Relaxed structures from a DFT study of Se on Si's site at the 90° Shockley partial in Si (Fd-3m)

They can include metastable forms and reference structures, such as a clean host or a free molecule. Learned potentials proposed many of the starting structures, and made any amorphous part.

The defect in the dipole's cell (SeSi575), relaxed in r2SCAN:
576
Lattice="18.8602 -18.9094 0.0129 21.0645 18.9094 -0.0214 0 0 15.3992" pbc="T T T"
Si 19.643 -16.152 0.034
Si 21.831 -15.352 0.03
Si 15.065 -13.005 0.027
Si 21.736 -12.997 0.02
Si 17.289 -12.211 0.028
Si 23.919 -12.171 0.015
Si 10.551 -9.876 0.026
Si 17.258 -9.844 0.019
Si 23.887 -9.833 0.007
Si 12.785 -9.058 0.005
Si 19.484 -9.057 0.014
Si 19.515 -6.695 0.011
Si 28.305 -5.975 0.006
Si 8.26 -5.887 0.016
Si 15.068 -5.898 0.008
Si 21.742 -5.904 0.004
Si 8.187 -3.513 0.006
Si 15.167 -3.532 0.005
Si 21.847 -3.544 0.001
Si 3.682 -2.759 0.03
Si 17.44 -2.756 0.002
Si 17.738 -0.406 0.009
Si 36.682 -0.424 0.039
Si 20.259 2.75 0.001
Si 33.999 2.704 0.043
Si 7.343 2.789 0.007
Si 13.747 2.896 0.017
Si 29.331 3.423 0.035
Si 22.509 3.543 -0.001
Si 36.222 3.537 0.024
Si 15.955 3.609 0.004
Si 29.363 5.821 0.019
Si 16.016 5.945 0.006
Si 22.617 5.902 0
Si 31.613 6.628 0.014
Si 18.225 6.717 0
Si 24.862 6.675 0.003
Si 24.893 9.043 0.004
Si 18.245 9.065 0.004
Si 13.845 9.832 0.018
Si 27.129 9.824 0.016
Si 20.455 9.852 0
Si 13.814 12.167 0.045
Si 20.421 12.208 0.002
Si 27.104 12.201 0.007
Si 16.003 12.964 -0.001
Si 22.631 12.994 0.001
Si 22.538 15.352 0.004
Si 18.104 16.131 0.009
Si 30.511 -2.92 0.088
Si 3.358 -0.399 0.094
Si 1.094 0.397 0.05
Si 7.635 0.426 0.08
Si 13.349 0.614 0.263
Si 30.939 -0.682 0.428
Si 11.138 0.617 1.26
Si 11.72 -3.427 1.81
Se 33.21 -0.533 1.757
Si 10.581 2.869 1.763
Si 18.426 -12.989 1.95
Si 25.026 -12.96 1.926
Si 20.632 -12.199 1.943
Si 13.892 -9.868 1.938
Si 20.596 -9.843 1.936
Si 27.185 -9.819 1.903
Si 16.132 -9.066 1.946
Si 29.405 -9.093 1.92
Si 9.432 -9.047 1.949
Si 22.803 -9.044 1.934
Si 29.392 -6.773 1.921
Si 16.165 -6.689 1.944
Si 22.828 -6.694 1.929
Si 9.435 -6.642 1.936
Si 18.411 -5.908 1.937
Si 25.043 -5.913 1.918
Si 11.686 -5.827 1.874
Si 25.133 -3.56 1.916
Si 18.515 -3.544 1.937
Si 33.693 -2.909 1.909
Si 20.766 -2.751 1.923
Si 27.351 -2.794 1.931
Si 14.056 -2.702 1.909
Si 21.044 -0.399 1.906
Si 27.609 -0.433 1.853
Si 23.317 0.388 1.851
Si 23.62 2.738 1.911
Si 4.08 2.759 1.945
Si 16.967 2.758 1.933
Si 25.914 3.485 1.905
Si 6.231 3.607 1.911
Si 19.192 3.55 1.928
Si 12.714 3.732 1.921
Si 32.727 5.781 1.939
Si 19.296 5.906 1.925
Si 25.989 5.863 1.916
Si 12.736 6.04 1.928
Si 14.95 6.745 1.93
Si 21.521 6.699 1.924
Si 8.344 6.767 1.862
Si 28.267 9.024 1.939
Si 14.952 9.073 1.939
Si 21.555 9.059 1.926
Si 23.781 9.845 1.927
Si 17.149 9.86 1.927
Si 17.113 12.207 1.927
Si 23.756 12.21 1.929
Si 19.31 12.992 1.929
Si 25.98 13.007 1.932
Si 19.217 15.342 1.934
Si 21.403 16.145 1.929
Si 21.099 18.505 1.944
Si 16.331 -16.141 1.963
Si 18.532 -15.345 1.961
Si 13.899 -12.262 1.954
Si 31.585 -5.993 2.005
Si 4.835 -3.536 1.958
Si 7.059 -2.708 1.964
Si 14.529 -0.373 2.009
Si 4.487 0.413 2.015
Si 16.746 0.403 1.957
Si 37.734 0.412 1.954
Si 30.391 2.621 2.008
Si 32.741 3.358 1.972
Si 28.251 6.623 1.956
Si 31.506 -3.659 2.052
Si 6.799 -0.341 2.115
Si 29.82 0.305 2.246
Si 11.235 -0.342 3.467
Si 26.512 0.364 3.749
Si 9.472 3.684 3.698
Si 26.088 -9.071 3.835
Si 26.088 -6.744 3.842
Si 12.791 -6.635 3.83
Si 28.302 -6.042 3.844
Si 28.32 -3.735 3.844
Si 21.844 -3.55 3.845
Si 24.07 -2.761 3.836
Si 10.659 -2.65 3.758
Si 24.293 -0.408 3.811
Si 13.686 2.784 3.826
Si 20.271 2.75 3.849
Si 22.522 3.54 3.836
Si 22.628 5.905 3.843
Si 9.453 6.009 3.764
Si 18.206 6.696 3.848
Si 24.876 6.681 3.838
Si 11.645 6.777 3.849
Si 18.234 9.048 3.847
Si 24.91 9.057 3.845
Si 16.012 13 3.846
Si 19.653 -16.146 3.888
Si 21.838 -15.343 3.882
Si 15.08 -13.006 3.871
Si 21.737 -12.992 3.869
Si 17.3 -12.208 3.874
Si 23.928 -12.195 3.86
Si 10.548 -9.878 3.869
Si 23.889 -9.852 3.855
Si 17.267 -9.845 3.866
Si 19.49 -9.058 3.861
Si 12.776 -9.036 3.854
Si 19.519 -6.699 3.857
Si 15.052 -5.872 3.866
Si 21.742 -5.904 3.852
Si 8.323 -5.807 3.87
Si 15.126 -3.494 3.87
Si 34.811 -3.547 3.872
Si 8.311 -3.391 3.861
Si 3.659 -2.766 3.875
Si 17.418 -2.743 3.863
Si 3.344 -0.405 3.885
Si 17.72 -0.392 3.917
Si 36.739 -0.393 3.902
Si 1.115 0.405 3.874
Si 13.432 0.426 3.901
Si 19.99 0.398 3.863
Si 34.533 0.381 3.877
Si 26.987 2.69 3.863
Si 34.035 2.69 3.876
Si 7.299 2.892 3.863
Si 36.235 3.542 3.861
Si 15.902 3.557 3.853
Si 29.359 5.807 3.906
Si 15.993 5.91 3.854
Si 31.61 6.626 3.864
Si 11.64 9.098 3.852
Si 13.856 9.832 3.867
Si 20.445 9.841 3.851
Si 27.15 9.857 3.855
Si 13.84 12.16 3.895
Si 20.414 12.196 3.854
Si 27.146 12.249 3.852
Si 22.621 12.986 3.852
Si 22.523 15.342 3.855
Si 18.128 16.159 3.861
Si 30.453 -2.872 4.017
Si 29.33 3.404 3.959
Si 7.708 0.602 4.132
Si 29.924 -0.617 4.484
Si 9.911 0.607 5.13
Si 27.704 -0.612 5.491
Si 10.449 2.852 5.631
Si 11.709 -3.436 5.743
Si 27.297 -2.892 5.749
Si 8.359 6.749 5.714
Si 16.322 -16.15 5.814
Si 18.525 -15.351 5.815
Si 18.424 -12.993 5.803
Si 25.026 -12.945 5.799
Si 13.945 -12.207 5.793
Si 20.63 -12.204 5.797
Si 13.916 -9.832 5.778
Si 20.59 -9.849 5.789
Si 27.195 -9.827 5.756
Si 9.429 -9.052 5.794
Si 22.797 -9.058 5.78
Si 29.4 -9.062 5.788
Si 16.151 -9.048 5.787
Si 16.179 -6.681 5.781
Si 22.815 -6.712 5.778
Si 29.397 -6.74 5.791
Si 9.433 -6.65 5.791
Si 31.602 -5.995 5.833
Si 18.422 -5.905 5.781
Si 25.026 -5.941 5.768
Si 11.68 -5.834 5.768
Si 4.821 -3.553 5.791
Si 25.087 -3.605 5.765
Si 18.528 -3.546 5.776
Si 33.712 -2.774 5.795
Si 7.03 -2.711 5.779
Si 14.016 -2.696 5.819
Si 20.777 -2.75 5.771
Si 21.057 -0.399 5.78
Si 33.474 -0.412 5.753
Si 4.325 0.407 5.84
Si 16.588 0.409 5.841
Si 23.294 0.404 5.754
Si 37.814 0.418 5.8
Si 4.084 2.772 5.795
Si 16.954 2.752 5.78
Si 23.599 2.753 5.77
Si 19.188 3.543 5.77
Si 25.874 3.524 5.766
Si 32.872 3.51 5.798
Si 6.24 3.629 5.807
Si 12.661 3.586 5.753
Si 12.705 5.932 5.758
Si 19.294 5.903 5.772
Si 25.972 5.89 5.772
Si 32.788 5.881 5.787
Si 14.916 6.703 5.777
Si 21.523 6.69 5.769
Si 28.23 6.657 5.8
Si 14.936 9.044 5.789
Si 28.258 9.044 5.785
Si 21.554 9.05 5.773
Si 17.139 9.837 5.767
Si 23.781 9.833 5.773
Si 17.115 12.184 5.764
Si 23.751 12.198 5.774
Si 19.31 12.988 5.779
Si 25.972 12.992 5.776
Si 19.223 15.342 5.785
Si 21.414 16.146 5.786
Si 21.182 18.514 5.811
Si 31.589 -3.674 5.881
Si 6.533 -0.375 5.893
Si 14.266 -0.334 5.946
Si 30.646 2.678 5.872
Si 31.265 0.374 6.12
Si 9.816 -0.374 7.316
Si 26.761 0.332 7.5
Si 10.409 -2.683 7.601
Si 24.441 -0.41 7.618
Si 9.467 3.675 7.59
Si 9.443 5.998 7.641
Si 19.658 -16.148 7.74
Si 21.842 -15.345 7.734
Si 15.075 -12.995 7.726
Si 21.745 -12.989 7.722
Si 17.296 -12.201 7.726
Si 23.928 -12.16 7.716
Si 10.549 -9.866 7.723
Si 17.263 -9.837 7.718
Si 23.9 -9.819 7.708
Si 12.785 -9.054 7.704
Si 19.488 -9.051 7.714
Si 26.107 -9.037 7.681
Si 12.813 -6.668 7.68
Si 19.517 -6.691 7.71
Si 26.125 -6.698 7.691
Si 8.26 -5.887 7.716
Si 15.068 -5.896 7.708
Si 21.744 -5.901 7.703
Si 28.337 -5.93 7.71
Si 28.383 -3.585 7.71
Si 34.812 -3.63 7.688
Si 8.186 -3.513 7.706
Si 15.166 -3.53 7.704
Si 21.847 -3.542 7.7
Si 3.685 -2.759 7.734
Si 17.438 -2.755 7.701
Si 24.081 -2.752 7.686
Si 17.737 -0.405 7.709
Si 36.74 -0.407 7.698
Si 19.974 0.401 7.686
Si 34.526 0.369 7.661
Si 27.024 2.691 7.651
Si 34.023 2.704 7.729
Si 7.343 2.789 7.708
Si 20.258 2.752 7.699
Si 13.746 2.895 7.715
Si 29.335 3.432 7.725
Si 22.509 3.545 7.696
Si 15.954 3.609 7.702
Si 36.232 3.55 7.721
Si 29.363 5.828 7.713
Si 16.016 5.945 7.702
Si 22.616 5.903 7.699
Si 31.61 6.644 7.705
Si 11.647 6.74 7.679
Si 18.224 6.72 7.696
Si 24.862 6.676 7.701
Si 24.892 9.043 7.703
Si 11.643 9.062 7.683
Si 18.244 9.069 7.698
Si 13.848 9.826 7.716
Si 27.128 9.825 7.713
Si 20.456 9.85 7.699
Si 13.827 12.158 7.745
Si 20.423 12.204 7.704
Si 27.103 12.201 7.705
Si 16.019 12.946 7.69
Si 22.633 12.992 7.704
Si 22.541 15.35 7.709
Si 18.109 16.137 7.703
Si 30.597 -2.851 7.832
Si 3.385 -0.397 7.816
Si 1.138 0.404 7.786
Si 7.633 0.426 7.783
Si 13.35 0.613 7.962
Si 31.144 -0.605 8.311
Si 11.138 0.616 8.958
Si 33.325 -0.603 9.395
Si 11.72 -3.426 9.51
Si 27.588 -0.426 9.542
Si 23.313 0.391 9.548
Si 10.581 2.867 9.462
Si 18.425 -12.99 9.649
Si 25.026 -12.961 9.627
Si 13.897 -12.256 9.647
Si 20.632 -12.199 9.643
Si 13.892 -9.864 9.636
Si 20.596 -9.843 9.636
Si 27.185 -9.822 9.602
Si 16.131 -9.063 9.644
Si 29.403 -9.099 9.618
Si 9.431 -9.044 9.649
Si 22.804 -9.043 9.633
Si 29.396 -6.78 9.619
Si 16.164 -6.687 9.643
Si 22.83 -6.693 9.627
Si 9.435 -6.639 9.637
Si 18.41 -5.907 9.636
Si 25.044 -5.91 9.616
Si 11.686 -5.825 9.574
Si 25.132 -3.558 9.612
Si 18.513 -3.543 9.636
Si 33.74 -2.892 9.625
Si 20.762 -2.75 9.621
Si 27.348 -2.785 9.632
Si 14.056 -2.701 9.609
Si 21.042 -0.398 9.604
Si 23.618 2.74 9.608
Si 4.084 2.758 9.649
Si 16.967 2.759 9.632
Si 32.733 3.384 9.636
Si 25.913 3.488 9.601
Si 6.233 3.607 9.614
Si 19.192 3.553 9.627
Si 12.714 3.73 9.62
Si 32.721 5.799 9.628
Si 19.294 5.91 9.624
Si 25.987 5.865 9.614
Si 12.736 6.037 9.626
Si 14.951 6.739 9.629
Si 21.521 6.699 9.625
Si 8.344 6.766 9.562
Si 28.266 9.028 9.636
Si 14.954 9.066 9.637
Si 21.554 9.058 9.628
Si 23.78 9.844 9.628
Si 17.151 9.852 9.627
Si 17.115 12.194 9.628
Si 23.756 12.208 9.632
Si 19.308 12.99 9.629
Si 25.98 13.004 9.634
Si 19.211 15.34 9.629
Si 21.398 16.142 9.63
Si 16.328 -16.148 9.659
Si 18.529 -15.346 9.66
Si 31.588 -6.016 9.704
Si 4.836 -3.539 9.661
Si 7.06 -2.709 9.667
Si 14.53 -0.372 9.709
Si 4.498 0.413 9.733
Si 16.747 0.404 9.657
Si 37.714 0.401 9.653
Si 30.379 2.648 9.71
Si 28.248 6.63 9.65
Si 21.088 18.502 9.653
Si 31.57 -3.694 9.762
Si 6.806 -0.342 9.826
Si 29.785 0.342 9.935
Si 11.236 -0.342 11.166
Si 34.245 0.333 11.411
Si 26.506 0.365 11.45
Si 9.473 3.681 11.399
Si 26.085 -9.074 11.534
Si 26.084 -6.747 11.54
Si 12.791 -6.634 11.53
Si 28.298 -6.047 11.537
Si 21.739 -5.907 11.55
Si 28.318 -3.74 11.536
Si 21.838 -3.551 11.541
Si 24.062 -2.76 11.53
Si 10.66 -2.65 11.459
Si 24.288 -0.406 11.508
Si 36.557 -0.419 11.518
Si 33.984 2.7 11.537
Si 13.687 2.784 11.527
Si 20.271 2.752 11.548
Si 22.523 3.54 11.537
Si 36.208 3.529 11.55
Si 22.628 5.904 11.543
Si 9.452 6.005 11.463
Si 24.876 6.68 11.539
Si 11.643 6.77 11.547
Si 11.636 9.088 11.55
Si 24.91 9.056 11.546
Si 19.647 -16.15 11.586
Si 21.834 -15.346 11.582
Si 15.063 -13.014 11.568
Si 21.733 -12.995 11.569
Si 17.287 -12.217 11.57
Si 23.925 -12.198 11.56
Si 10.547 -9.876 11.57
Si 17.26 -9.852 11.564
Si 23.886 -9.855 11.554
Si 19.484 -9.063 11.56
Si 12.775 -9.034 11.553
Si 19.516 -6.703 11.555
Si 15.052 -5.871 11.567
Si 8.324 -5.808 11.572
Si 34.803 -3.607 11.577
Si 15.126 -3.493 11.57
Si 8.313 -3.393 11.563
Si 3.655 -2.769 11.577
Si 17.419 -2.742 11.564
Si 3.33 -0.408 11.593
Si 17.722 -0.392 11.617
Si 1.09 0.399 11.583
Si 13.433 0.426 11.601
Si 19.993 0.399 11.564
Si 26.979 2.695 11.563
Si 7.302 2.889 11.564
Si 15.903 3.557 11.554
Si 29.352 5.825 11.604
Si 15.993 5.909 11.555
Si 31.608 6.628 11.561
Si 18.206 6.696 11.551
Si 18.233 9.048 11.552
Si 13.854 9.811 11.568
Si 20.444 9.84 11.553
Si 27.151 9.855 11.556
Si 13.837 12.131 11.592
Si 20.41 12.196 11.555
Si 27.148 12.248 11.553
Si 16.011 12.96 11.56
Si 22.618 12.985 11.555
Si 22.518 15.342 11.555
Si 18.098 16.145 11.551
Si 30.452 -2.877 11.684
Si 29.312 3.429 11.652
Si 7.717 0.601 11.836
Si 29.873 -0.622 12.115
Si 9.917 0.608 12.833
Si 27.692 -0.625 13.191
Si 10.452 2.853 13.332
Si 11.71 -3.437 13.443
Si 27.275 -2.906 13.434
Si 33.346 -0.438 13.428
Si 8.356 6.743 13.412
Si 16.293 -16.156 13.505
Si 18.506 -15.362 13.508
Si 18.409 -13.003 13.5
Si 25.022 -12.949 13.498
Si 13.937 -12.213 13.492
Si 20.619 -12.213 13.495
Si 20.582 -9.857 13.488
Si 13.912 -9.836 13.477
Si 27.188 -9.835 13.454
Si 9.431 -9.055 13.497
Si 16.148 -9.052 13.487
Si 22.789 -9.065 13.478
Si 29.394 -9.074 13.484
Si 29.383 -6.755 13.485
Si 9.435 -6.652 13.493
Si 16.178 -6.684 13.481
Si 22.808 -6.718 13.475
Si 31.589 -6.016 13.519
Si 18.422 -5.907 13.48
Si 25.017 -5.949 13.465
Si 11.681 -5.835 13.469
Si 4.82 -3.555 13.49
Si 25.07 -3.612 13.458
Si 18.529 -3.548 13.476
Si 20.778 -2.751 13.471
Si 33.673 -2.79 13.473
Si 7.029 -2.712 13.479
Si 14.017 -2.696 13.519
Si 21.061 -0.401 13.482
Si 4.326 0.405 13.536
Si 16.588 0.409 13.542
Si 23.299 0.402 13.458
Si 37.654 0.39 13.461
Si 4.082 2.769 13.493
Si 16.955 2.752 13.481
Si 23.598 2.752 13.472
Si 19.189 3.543 13.472
Si 25.872 3.524 13.47
Si 32.849 3.494 13.493
Si 6.239 3.626 13.506
Si 12.663 3.586 13.454
Si 12.705 5.931 13.459
Si 19.294 5.902 13.474
Si 25.972 5.89 13.475
Si 32.782 5.87 13.485
Si 14.916 6.7 13.481
Si 21.523 6.689 13.47
Si 28.229 6.659 13.506
Si 14.934 9.04 13.494
Si 21.554 9.05 13.474
Si 28.258 9.044 13.489
Si 17.138 9.831 13.479
Si 23.781 9.832 13.473
Si 17.11 12.176 13.478
Si 23.751 12.197 13.474
Si 19.3 12.991 13.479
Si 25.973 12.99 13.476
Si 19.21 15.347 13.476
Si 21.399 16.146 13.483
Si 21.079 18.507 13.484
Si 31.556 -3.699 13.557
Si 6.534 -0.377 13.591
Si 14.266 -0.334 13.647
Si 30.612 2.692 13.557
Si 31.152 0.377 13.754
Si 9.818 -0.375 15.016
Si 26.772 0.325 15.209
Si 10.409 -2.683 15.301
Si 24.45 -0.412 15.324
Si 34.46 0.364 15.309
Si 9.467 3.676 15.29
Si 9.443 5.999 15.34
Si 26.092 -9.059 15.38
Si 12.813 -6.671 15.38
Si 26.1 -6.726 15.391
Si 28.316 -3.647 15.392
Si 34.796 -3.597 15.37
Si 24.082 -2.755 15.387
Si 19.976 0.399 15.387
Si 27.021 2.685 15.355
Si 11.647 6.742 15.379
Si 11.641 9.064 15.383
